Calculated properties

Task: estimate the HSEsol result for the (100) facet of orthorhombic ordered Ga0.6Al0.4P (Imm2) (7.7 Å thick).
Answer: ionization potential 6.05 eV

Task: estimate the HISS result for a sheet of SnGeSe2 (P21/c) (2 layers).
Answer: ionization potential 5.14 eV

Q: What does HSE give for a (001) film of RaCrS2 (about 9 Å thick (on the ordered crystal's own axes))?
A: The ionization potential is 3.36 eV.

Q: What does TASK give for the (110) facet of tetragonal In2SnSe (I-42d) (4.5 Å thick)?
A: The ionization potential is 4.94 eV.

Q: What does r2SCAN+SOC give for the (010) facet of orthorhombic Ba2CaF6 (Immm) (8.9 Å thick)?
A: The ionization potential is 6.70 eV.

Q: What does GGA-PBEsol give for the (11-20) facet of rhombohedral SrHfP2 (R3m) (5.7 Å thick)?
A: The ionization potential is 3.66 eV.

Task: estimate the r²SCAN result for the (110) surface of Ca2Ta2O7 (C2/m) (10.9 Å film).
Answer: ionization potential 6.83 eV

Task: estimate the rSCAN result for a nanosheet of orthorhombic ordered GeS0.5Te0.5 (Pmc2_1) (2-layer-thick film) (remark: doubtful).
Answer: ionization potential 4.52 eV

Q: What does LDA give for the (100) surface of NaHgPS4 (I-4) (6.3 Å film)?
A: The ionization potential is 5.68 eV.

Task: estimate the LDA result for a sheet of orthorhombic SiAs2 (Pbam) (3 layers).
Answer: ionization potential 5.11 eV

Task: estimate the LDA result for the (100) facet of tetragonal BaZrN2 (P4/nmm) (10.3 Å thick).
Answer: ionization potential 3.06 eV

Q: What does GGA-PBEsol give for the (11-20) facet of trigonal RbNaPb2As2 (P3m1) (4.3 Å thick)?
A: The ionization potential is 2.93 eV.

Task: estimate the HSE result for a nanosheet of Hf3Zr2S2Se8.
Answer: ionization potential 6.28 eV

Q: What does r²SCAN give for the (100) facet of orthorhombic KSnBr3 (Cmcm) (4.3 Å thick)?
A: The ionization potential is 5.24 eV.

Q: What does HSE give for the (100) facet of tetragonal AgTlI2 (I4/mcm) (12.3 Å thick)?
A: The ionization potential is 6.58 eV.

Task: estimate the HSE result for the (10-10) facet of trigonal CaPb2Te3 (P-3m1) (11.8 Å thick).
Answer: ionization potential 5.26 eV